DFT results

Crystal & Space group & Case & Functional & Result \\
\hline
Fe$_2$NiGa inverse Heusler alloy & - & point defect $\mathrm{Ga_{Ni}}^{0}$, 32-atom supercell & r2SCAN & DOS near E$_F$ (about ±0.4 eV) 0.469 states/eV per atom; DOS spin polarization near E$_F$ -23.47 %; net magnetic moment of the simulation cell (spin only) 41.6 Bohr magnetons; maximum local spin moment 2.823 Bohr magnetons \\
Ag$_5$SnSe$_6$ & C2/m & - & LDA & DOS near E$_F$ (about ±0.4 eV) 0.415 states/eV per atom \\
SrPt$_5$Sb & P$\bar{1}$ & point defect $\mathrm{Vac_{Sr}}^{0}$ (18-fold site), 42-atom supercell & PBEsol & DOS near E$_F$ (about ±0.4 eV) 0.627 states/eV per atom \\
HfRhNi$_4$ & F$\bar{4}$3m & - & mBEEF & DOS near E$_F$ (about ±0.4 eV) 1.098 states/eV per atom \\
Pt$_2$Al & Pnma & - & BLYP & DOS near E$_F$ (about ±0.4 eV) 0.358 states/eV per atom \\
Sr$_5$PtAg$_2$ & P$\bar{1}$ & point defect $\mathrm{Co_{Pt}}$, 1/4 substitution & r2SCAN+rVV10 & DOS near E$_F$ (about ±0.4 eV) 0.655 states/eV per atom \\
LaRhPdGa2 & P4/nmm & - & rev-vdW-DF2 & DOS near E$_F$ (about ±0.4 eV) 0.551 states/eV per atom \\
CoPt4Ni2Cu & P4mm & Pd substituting for Ni (site 2 of 2), 25% Pd & r2SCAN & DOS near E$_F$ (about ±0.4 eV) 0.944 states/eV per atom; DOS spin polarization near E$_F$ -45.97 %; net magnetic moment of the simulation cell (spin only) 9.495 Bohr magnetons; maximum local spin moment 2.165 Bohr magnetons \\
YTe$_2$ & P4/nmm & point defect $\mathrm{Vac_{Te}}^{0}$ (5-fold site), 24-atom supercell & r2SCAN & DOS near E$_F$ (about ±0.4 eV) 0.346 states/eV per atom \\
VRuNi2Si5 & Imm2 & - & r2SCAN & DOS near E$_F$ (about ±0.4 eV) 0.278 states/eV per atom \\
NbO & Pm-3m & - & r2SCAN & DOS near E$_F$ (about ±0.4 eV) 0.368 states/eV per atom \\
Mg$_3$Hf$_3$Zr & P6$_3$/m & - & PBEsol & DOS near E$_F$ (about ±0.4 eV) 0.858 states/eV per atom; G$_{VRH}$ 38.70 GPa; modulus of elasticity (Hill average) 99.26 GPa; elastic tensor component C$_{11}$ 127.7 GPa; elastic tensor component C$_{12}$ 57.07 GPa; elastic tensor component C$_{13}$ 40.83 GPa \\